DFT results

Formula & Symmetry & System & Theory & Result \\
\hline
K2ReCl5F & I4mm & - & r2SCAN+rVV10 & formation energy from the elements -1.8 eV/atom \\
Ag$_3$Sc$_3$TiTe$_8$ & R-3m, #166 & - & r2SCAN+rVV10 & principal EFG component V$_{zz}$ at the Ag site 0.82 ×10²¹ V/m²; electric field gradient asymmetry η at the silver nucleus 0.76; principal EFG component V$_{zz}$ at the Sc site -0.65 ×10²¹ V/m²; electric field gradient asymmetry η at the scandium nucleus 0.20; size of the Sc NMR quadrupolar coupling C$_Q$ 3.44 MHz; max. NQR freq. (Sc) 0.734 MHz \\
Y$_8$GaAs$_3$Se$_4$ & R-3m, #166 & - & r2SCAN & interband ε$_2$ at 3 eV 7.7; interband ε$_2$ at 5 eV 7.6 \\
Nb2RhIr & P4/mmm & 193Ir Mössbauer spectrum & r2SCAN & δ(Ir) relative to metallic Ir 1.39 mm/s \\